## Be2Zn2SeSTe2 (P3m1)
optB88-vdW+U results
mean electron effective mass: 0.24 m_e

## ordered Cs0.5K0.5F (R-3m), same cell size and shape as CsAgF2
mBJ results
mean electron effective mass: 0.76 m_e

## KNa7B4O10 (P1)
r2SCAN results
mean electron effective mass: 0.52 m_e

## MgZnAl4O8 (F-43m)
LDA results
mean electron effective mass: 0.36 m_e